Computed values

crystal & symmetry & system & theory & remark & result \\
\hline
tetragonal TiAl & P4/mmm & unsupported 0.69-nm-thick nanosheet with (111) faces, made, 3-atomic-layer film, indexed in the four-atom cell setting & r²SCAN & this method missed its lab check on elements' work functions; magnetic here, unlike the bulk, perhaps spuriously & work function 4.37 eV \\
an adlayer of NH2 on N-terminated ε-TaN(10-11) & - & 1.12 nm² cell & rev-vdW-DF2 & at best metastable in rev-vdW-DF2; a forced packing, past saturation & Φ at 14.3 adsorbates per nm² 2.39 eV; q_Bader per adsorbate (average, 14.3 nm⁻²) -0.42 e \\
cubic CoSi2 & Fm-3m & unsupported 1.24-nm-thick nanosheet with (100) faces, made, 9-layer slab, Si-terminated on both sides & PBEsol on rescaled r²SCAN geometries & this method missed its lab check on elements' work functions & work function 4.82 eV \\
iridium (111) surface with adsorbed C2H5 & - & periodic surface cell of 1.03 square nanometres & rev-vdW-DF2 & a forced packing, past saturation & Φ at 9.7 adsorbates per nm² 4.03 eV; q_Bader per adsorbate (average, 9.7 nm⁻²) -0.15 e \\